[r²SCAN] tetragonal Ba₃Lu₂O₅Cl₂ (space group I4/mmm, tetragonal): G-modulus = 38 GPa, Young's modulus (Y) = 98 GPa
[r²SCAN] CdSnO2(OH)2 (space group Cm), (010) surface: vacuum work function = 6.18 eV